Computed values

Ti6C3N2 (C2/m), point defect B_C (site 1 of 2), 1 in 9 by PBEsol => density of states N(E) averaged over approximately E_F ± 0.4 eV 0.354 states/eV per atom
Hf2TiSnTe6S2 (P2/m) by vdW-DF-cx => density of states N(E) averaged over approximately E_F ± 0.4 eV 0.373 states/eV per atom
Ni3MnTeSe3 (R3m) by PBEsol => density of states N(E) averaged over approximately E_F ± 0.4 eV 0.664 states/eV per atom
Sn3Pd12Mo (P4/mmm), point defect Vac_Sn⁰ (site 1 of 2), 32-atom cell by PBEsol => density of states N(E) averaged over approximately E_F ± 0.4 eV 0.607 states/eV per atom, spin polarisation near the Fermi level 9.25 %, net μ_spin per cell 1.533 μB, largest atomic spin magnetic moment 0.586 μB